compound; functional; remark; result
Mo(110) coating on ZnGa2O4(001); r2SCAN+rVV10; this method failed a lab check: a work of adhesion's change between two substrates; "reversible work per unit area to separate the interface into two free surfaces 1.63 J/m²; adhesion work (no more than twice the surface energy of the metal) 1.63 J/m²; contact angle θ 121 degrees"
TiGe2(010)/NdN(100) junction; r2SCAN+rVV10; this method failed a lab check: work of separation; work per unit area to separate the interface into two free surfaces 1.21 J/m²